Computed values

r2SCAN+rVV10 gives Mo2SSe7W2 (Pm, #6) ((001) biaxial strain, ε_∥ = +4.5%, ε_⊥ = 0) a directionally averaged hole effective mass (harmonic mean) of 0.727 m_0.

BLYP gives InN3ScY (Imm2, #44) (remark: doubtful) a directionally averaged hole effective mass (harmonic mean) of 0.662 m_0.

PBEsol gives Li3NbS4 (P-43m) (+2.25% biaxial strain in the (001) plane, other dimensions held) (remark: doubtful) a directionally averaged hole effective mass (harmonic mean) of 2.056 m_0.

GLLB-SC predicts that Cl4Hf (P2/c, #13) (remark: doubtful) has a directionally averaged hole effective mass (harmonic mean) of 1.884 m_0.

optB88-vdW predicts that Cd10SSe9 (Cm, #8) (+4.5% shear deformation between [010] and [100]) has a directionally averaged hole effective mass (harmonic mean) of 0.160 m_0.

r²SCAN gives rhombohedral Al4C3 (R-3m) (+1.5% biaxial strain in the (0001) plane) a directionally averaged hole effective mass (harmonic mean) of 0.704 m_0.

AM05 gives Ba2ZrTiO6 (Pmm2) (-2.25% biaxial strain in the (001) plane, other dimensions held) (remark: doubtful) a directionally averaged hole effective mass (harmonic mean) of 1.270 m_0.

PBE+D3(BJ) predicts that In4SSe3 (P3m1, #156) (+1% [1-100] uniaxial strain, lateral dimensions fixed) has a directionally averaged hole effective mass (harmonic mean) of 0.120 m_0, a strain energy of 0.336 meV atom⁻¹ and a uniaxial stress (tension positive) of 0.662 GPa.